Simulation summary

| Compound | Space group | Theory | Calculated band gap [eV] |
|---|---|---|---|
| Ga2AlAs3 | Imm2 | PBE0@PBE | 2.3 |